DFT results

Sn3SeTe2(11-20) surface in P-3m1, 8.9 Å thick layer by DFT-PBE -> average nearest-neighbour interatomic distance 2.900 Å, slab thickness between the outermost nuclei 6.934 Å, shortest nearest-neighbor distance 2.800 Å